First-principles data

Sb substituted at the Ru position in non-crystalline Ru50Ta50, avg. over sites
functional: DFT (r2SCAN)
remark: a learned potential made the glass
Bader charge of Sb: -0.35 e
Bader volume of Sb: 18.7 Å³
magnetic moment of Sb: 0 μB
distance from Sb to its nearest atom: 2.60 Å

gold (space group Fm-3m, No. 225), vacancy-mediated Sb diffusion, Au-site substitutional–vacancy pair, vacancy also on the Au site
functional: DFT (r2SCAN)
Bader charge of Sb (at the transition state): 0.69 e
magnetic moment of Sb (at the transition state): 0 μB
relaxation volume (at the transition state): 3.0 Å³
shortest Sb-Au distance (at the transition state): 2.66 Å

α-cristobalite SiO2(101) surface with 4.9 single silanol groups per nm², Sb atom (in C6H18ClInSbSi2; bonded to 2 Si and In) of the adsorbed product of the step O-InCl2* + Sb(SiMe3)3 → O-InCl(Sb(SiMe3)2)* + SiMe3Cl (earlier: InCl3 monomer binds at O-H and loses Cl as HCl), adsorbate coverage of 0.61 per nm²
functional: r2SCAN on r2SCAN+rVV10 geometries
remark: the product may have lower forms; less sure, as electrons probably drifted into a level that the hole pulls down
Bader charge of Sb (with the core hole, counting its charge): -0.61 e
adsorbate's gain of Bader electrons with the core hole (which overstates the charge transfer): 0.14

germanium, B–Sb defect pair (B_Ge–Sb_Ge), at the measured lattice, charge 0, atom: Sb with 1 B at 2.33 Å and 3 Ge at 2.65 Å, part of the defect
functional: DFT (r2SCAN)
Bader charge of Sb (ground state): 0.10 e